crystal & space group & system & theory & remark & enthalpy of formation [eV/atom] \\
\hline
Ge$_{4}$Se$_{3}$Te & P2$_{1}$/m & - & HSE06 hybrid DFT & doubtful: it includes the strain energy of another functional's geometry & -0.1 \\
Li$_{2}$H$_{6}$PtO$_{6}$ & P$\bar{3}$ & - & r2SCAN meta-GGA & doubtful: it includes the strain energy of another functional's geometry & -1.3 \\
La$_{6}$As$_{2}$SbBi$_{2}$P & C2/m & - & BEEF-vdW & doubtful: it includes the strain energy of another functional's geometry & -1.3 \\
InGaTeS & Pm & - & r2SCAN meta-GGA & doubtful: it includes the strain energy of another functional's geometry & -0.5 \\
InSb5Se4Te5 & Cm & sheet, 1 layer & r2SCAN+D3(BJ) & - & -0.2 \\
SnSiN$_{2}$ & Ima2 & - & DFT-LDA & doubtful: it includes the strain energy of another functional's geometry & -0.7 \\
ScAlGe & C2/m & - & HSE06 hybrid DFT & doubtful: it includes the strain energy of another functional's geometry & -0.6 \\
V$_{2}$MnSn$_{5}$Si & C2 & - & PET-OMat-S (machine-learned potential) & doubtful: it relaxed to a cell whose proportions differ from the given one's by over 8% & 0.2 \\
Mn3FeB2C2 & Pm & - & GGA-PBEsol & - & -0.1 \\
TaWSe$_{4}$ & Pmma & - & DFT-LDA & doubtful: it includes the strain energy of another functional's geometry & -0.6 \\
Nb$_{2}$IrRh & P4/mmm & - & HSE06 hybrid DFT & - & -0.6 \\
ScZr7 & Immm & - & r2SCAN meta-GGA & - & 0.0 \\
Nb$_{2}$In$_{5}$ & P4/mbm & - & r2SCAN+D3(BJ) & - & -0.1 \\
Nb$_{2}$VSi$_{2}$ & P4/mbm & - & rev-vdW-DF2 & doubtful: it includes the strain energy of another functional's geometry & -0.6 \\
Sc$_{4}$N$_{2}$O$_{3}$ & C2/m & - & mBEEF & doubtful: it includes the strain energy of another functional's geometry & -2.9 \\
A15 Zr$_{3}$Au & Pm$\bar{3}$n & - & GGA-PBEsol & - & -0.4 \\
UAsTe & P4/nmm & - & PET-OMat-S (machine-learned potential) & - & -0.7 \\
HfNbCoGe$_{2}$ & C2/m & - & GGA-PBEsol & - & -0.6 \\
BaPbCl$_{4}$ & P4/mmm & - & r2SCAN meta-GGA & - & -2.1 \\
Ba$_{2}$Au$_{3}$Zn$_{4}$Ge & P$\bar{4}$m2 & - & BLYP & doubtful: it includes the strain energy of another functional's geometry & -0.5 \\
MgMo$_{2}$Si$_{2}$ & P4/mbm & - & PET-OMAD-S (machine-learned potential) & - & -0.4 \\
MgPd6Ga8 & R-3 & - & rev-vdW-DF2 & doubtful: it includes the strain energy of another functional's geometry & -0.5 \\
In$_{3}$BiSe & P2$_{1}$/m & - & HSE06 hybrid DFT & doubtful: it includes the strain energy of another functional's geometry & -0.2 \\
Nb$_{5}$Al & Cmmm & - & HSE06 hybrid DFT & doubtful: it includes the strain energy of another functional's geometry & -0.2 \\
Ti6Ni7Al16 & Fm-3m & - & SevenNet-l3i5 (machine-learned potential) & - & -0.6 \\
TaNi4Ga & C2/m & - & vdW-DF2 & doubtful: it includes the strain energy of another functional's geometry & -0.1 \\
YScPd$_{2}$Ga$_{2}$ & P$\bar{3}$m1 & - & MS1 & doubtful: it includes the strain energy of another functional's geometry & -1.0 \\
Ti$_{3}$VO$_{8}$ & C222 & - & HSE06 hybrid DFT & doubtful: it includes the strain energy of another functional's geometry & -3.1 \\
Zn3Cd3SeSTe4 & Cm & - & SG4 & doubtful: it includes the strain energy of another functional's geometry & -0.4 \\
CrB-type NbB & Cmcm & - & HSE06 hybrid DFT & doubtful: it includes the strain energy of another functional's geometry & -0.9 \\
RhGeTe & Pbca & - & r2SCAN+D3(BJ)-ATM+SOC & - & -0.5 \\
In$_{2}$TeSe & P$\bar{3}$m1 & - & MACE-MPA-0+D3(BJ) (machine-learned potential) & - & -0.4 \\